{"compound": "RbTlAg2Cl6", "space_group": "R3", "method": "r2SCAN+rVV10", "normalized first moment of the occupied Ag 4d projected density of states about the VBM [eV]": -2.04, "Cl 3p electron count per atom (filled states)": 5.5, "normalized first moment of the occupied Cl 3p projected density of states about the VBM [eV]": -2.81}